Task: estimate the r2SCAN result for interstitial sulfur (Sᵢ) diffusion in TaN (P-62m) (at rest S takes a site of N and pushes that atom out, at the highest saddle for diffusion along [001], S next to 4 Ta and 2 N, host Ta/N displaced off the lattice sites).
Answer: vibrational energy ħω of S in the fixed host (lowest of three modes) 35 meV, vibrational energy ħω of S in the fixed host (middle of three modes) 46 meV and vibrational energy ħω of S in the fixed host (highest of three modes) 69 meV

Task: estimate the r2SCAN result for interstitial sulfur (Sᵢ) diffusion in TiSi (Pnma) (at the highest saddle for diffusion in three dimensions, S next to 2 Si and 3 Ti).
Answer: vibrational energy ħω of S in the fixed host (lower of two modes across the path) 48 meV and vibrational energy ħω of S in the fixed host (higher of two modes across the path) 61 meV